First-principles data

a free-standing (111) film of 5 cation layers cut from monoclinic (P21/c) Hf0.5Zr0.5O2 (Hf and Zr in alternate planes, with 5 H2O taken up on each face per 49 Å² cell) was studied in r2SCAN+rVV10 (remark: not checked against measurements; some molecules are loosely bound and turn easily; sensitive to the arrangement of H), where its change from the bulk in the spacing between cation layers 1 and 2 (counted from the face with the higher vacuum level) equals 0.1 %, its change from the bulk in the spacing between cation layers 2 and 3 (counted from the face with the higher vacuum level) equals 0.2 %, its change from the bulk in the spacing between cation layers 3 and 4 (counted from the face with the higher vacuum level) equals 0.2 % and its change from the bulk in the spacing between cation layers 4 and 5 (counted from the face with the higher vacuum level) equals 0.1 %. Within r2SCAN+rVV10, a freestanding (111)-oriented ZrO2 thin film 5 cation layers thick, cut from the ferroelectric orthorhombic Pca2_1 phase (polar axis c, 1×2 cell, with 1 × (O²⁻ added on the positive face and O²⁻ taken off on the negative face) per 92 Å² cell) (remark: not checked against measurements) is found to have a change from the bulk in the spacing between cation layers 1 and 2 (counted from the polarization's positive face) of -0.7 %, a change from the bulk in the spacing between cation layers 2 and 3 (counted from the polarization's positive face) of -0.2 %, a change from the bulk in the spacing between cation layers 3 and 4 (counted from the polarization's positive face) of 0.1 % and a change from the bulk in the spacing between cation layers 4 and 5 (counted from the polarization's positive face) of -0.1 %. Within r2SCAN+rVV10, a freestanding (011)-oriented HfO2 thin film 4 cation layers thick, cut from the ferroelectric orthorhombic Pca2_1 phase (polar axis c, with 1 × (OH⁻ added on the positive face and H⁺ added on the negative face) per 37 Å² cell) (remark: not checked against measurements) is found to have a change from the bulk in the spacing between cation layers 1 and 2 (counted from the polarization's positive face) of -24.6 %, a change from the bulk in the spacing between cation layers 2 and 3 (counted from the polarization's positive face) of 15.1 % and a change from the bulk in the spacing between cation layers 3 and 4 (counted from the polarization's positive face) of -13.4 %.